Simulation summary

Crystal	Case	Method	Remark	Energy of the transition state relative to the gas-phase reactant [eV]
(CH₃)₂NNH₂* → CH₃N(CH₂)NH₂* + H* on Mo(110) precovered with 2.7 CH₂CHCH₂/nm²	surface cell area 1.12 nm²	r2SCAN+rVV10//rev-vdW-DF2	the same calculation in rev-vdW-DF2 missed its lab check on clean surfaces' barriers; any barrier to entering the layer is left out	-0.71